First-principles data

We ran rigid-ion Morse (force field) on Si3GeO8 (Pmmm) (+0.5% uniaxial strain along [100]) and found that its strain energy per atom is 0.271 meV atom⁻¹ and its stress along the uniaxial loading direction (positive for tension) is 2.024 GPa. We ran DFT (PBEsol) on B2 CoFe (Pm-3m, #221) and found that its Debye temperature (elastic) is 504.6 K. We ran PET-OMAD-S (machine-learned potential) on GaAlN2 (P-6m2) and found that its volume per atom is 10.4 Å³/atom. When fluorite-type CoSi2 (Fm-3m) (-0.75% biaxial strain in the (111) plane) is calculated with GFN1-xTB (tight binding) (remark: without LO-TO splitting), the highest-frequency Γ mode without LO–TO splitting is 343 1/cm.